With DFT (PBE), we obtain for Hf4B2O11 [#5] a ΔH_f of -3.11 eV atom⁻¹. Calculations on BeZrN2 [I-42d] with HSE06 hybrid DFT yield a computed direct gap E_g^dir of 3.00 eV. Calculations on AgHg2GaF6 (silver mercury gallium fluoride) [#2] with HSE06 hybrid DFT yield a computed direct gap E_g^dir of 3.10 eV. With r2SCAN meta-GGA, we obtain for KFe4Sb12 (potassium iron antimonide) [#204] a magnetization M of 0.00 μ_B/atom.